DFT results

monoclinic GaAl₂InPSb₃ (space group Cm) by DFT-HSE06 -> electron band mass 0.16 m_e
monoclinic BiSbSe₂Te (space group P2₁/m) by HSE06+D3(BJ) -> electron band mass 0.13 m_e
rhombohedral TiSc₂CaO₆ (space group R3̄) by DFT-HSE06 -> electron band mass 2.97 m_e
rhombohedral ZnSiO₃ (space group R3̄c) by DFT-PBEsol -> electron band mass 0.31 m_e
K2CaSnS4 (space group P2/m) by BEEF-vdW -> electron band mass 0.26 m_e
rhombohedral HgMgS₂ (space group R3̄m) by PBEsol+D3(BJ) -> electron band mass 0.38 m_e
HfAuGa (space group F-43m) by WC -> electron band mass 0.37 m_e
Zn3AsCl2I (space group Pm) by DFT-r2SCAN -> electron band mass 0.23 m_e
monoclinic Y₃LaTeSe₃At₄ (space group Cm) by HSE06+D3(BJ) (remark: doubtful) -> electron band mass 0.88 m_e
tetragonal BiBa₂Cs₂Sb (space group P4̄m2) by DFT (LDA) -> electron band mass 0.22 m_e
trigonal V₂Au₂MgBaO₈ (space group P3̄) by DFT-r2SCAN -> electron band mass 0.84 m_e
Bi2In2SO5 (space group P1) by r2SCAN+D3(BJ) -> electron band mass 0.47 m_e